## Sb substituting for Si at the metastable form of the coincidence interface of Si-terminated NiSi2(111) with N-terminated TiN(111), one solute atom per 0.88 nm², with TiN strained -2.8% and -2.8% to fit a 7:12 surface-cell match at 10.9° rotation
r2SCAN meta-GGA results
remark: not checked against measurements; an idealized interface, with no sites tried inside the TiN; the clean interface may be only metastable; the fracture surfaces are metastable; the conductor would break within itself first
free-surface segregation energy E_seg^FS (solute on the TiN fracture surface, referenced to a substitutional site in bulk NiSi₂, negative if bound): -3.43 eV